Simulation summary

compound & space group & case & functional & hole conductivity effective mass (directional harmonic mean) [m₀] & strain energy [meV per atom] & mean in-plane stress σ$_{∥}$ (positive = tensile) [GPa] \\
\hline
SnMgO$_{2}$ & P2$_{1}$/m & -1% biaxial strain parallel to (001) & DFT (PBEsol) & 1.228 & 0.764 & -0.588 \\